Compound, System, Method, Remark, Bond length averaged over the stretching bonds [Å], Cartesian interatomic force constant along the bond [eV/Å²]
α-cristobalite SiO2(101) with a single-silanol density of 4.9 nm⁻², "band of the Hf-O stretch of OH bonded to Hf (one mode per cell) at the reacting site after the step O-Hf(NEtMe)(OH)2* + H2O → O-Hf(OH)3* + HNEtMe (earlier: Hf(NEtMe)4 binds at O-H and loses NEtMe as HNEtMe, then H2O replaces the grafted group's NEtMe with OH, releasing HNEtMe (twice)), computational cell 1.6 nm² in area", r2SCAN+rVV10, the product may have lower forms, 1.919, 24.9